1. Co2NiSi5V (P3m1): r2SCAN+rVV10 atomic volume 12.8 A^3/atom
2. AgCo (P3m1), Pb substituting for Ag (Pb(Ag)) (site 1 of 2), 1 out of 18: r2SCAN meta-GGA (remark: doubtful) substitution energy 0.29 eV
3. SrGa2Al (Pnma), (001) surface, 11.4 Å film: r2SCAN+SOC work function 3.49 eV
4. Al6P5Sb (100) surface (C2), 17.7 Å thick film: r2SCAN meta-GGA surface formation energy 1.00 J/m2
5. Pd5Si2Y2 (P4/mmm): DFT (PBEsol) DOS within ~0.4 eV of E_F 0.349 states/eV per atom
6. HfSnZr (10-10) surface (P-62m), 13.3 Å thick film: DFT (PBEsol) DOS within ~0.2 eV of E_F 0.895 states/eV per atom
7. NbPdSi (10-10) surface (P-62m), 14.8 Å thick film: mBEEF DOS within ~0.2 eV of E_F 0.628 states/eV per atom
8. In3S4 (Fd-3m), Ni substituting for In (Ni(In)) (4-fold site), 8.33% Ni-doped: DFT (PBEsol) DOS within ~0.4 eV of E_F 0.196 states/eV per atom
9. CGaNb2 (11-20) surface (R-3m), 9.4 Å thick film: HSE06 hybrid DFT work function 3.57 eV
10. Fe2Ni9Ta (P4/mmm), neutral Fe vacancy (V(Fe)), 48-atom host supercell: r2SCAN meta-GGA average displacement of first-nearest-neighbor atoms away from the defect site -0.027 angstrom, maximum displacement of a host atom from its unrelaxed position 0.048 angstrom
11. ZrMo2Se4Te2, neutral Mo vacancy (next to 5 Se and 1 Te) in a sheet, 27-atom cell: DFT-LDA (remark: doubtful) work function 5.08 eV
12. Mn2FeNi (I-4m2), (100) surface, 7.0 Å film: SevenNet-l3i5 (machine-learned potential) surface formation energy 2.19 J/m2